[DFT-r2SCAN] rhombohedral MgIn8Ga6 in R-3: mean Bader charge (Mg) = 1.42 e, mean Bader charge (In) = 0.15 e, mean Bader charge (Ga) = -0.44 e
[DFT-r2SCAN] Ti5Sn3Se in P63/mcm: colour CIELAB (L*) = 74, colour CIELAB (a*) = 1, colour CIELAB (b*) = 1, colour CIELAB (C*) = 1
[DFT-HSE06] triclinic Co2HTeO6 in P1: sizes of the largest moments within atomic spheres (Co) = 2.54 μB
[DFT-r2SCAN] trigonal Ba3Bi2TeO9 in P-3c1: electron density of states mass = 0.65 m_e, effective density of conduction states at 300 K = 1.3e+19 per cm³, distance to the next conduction band = 0.00 eV, hole mass = 1.3 m_e, hole density of states mass = 4.7 m_e, effective density of valence states at 300 K = 2.6e+20 per cm³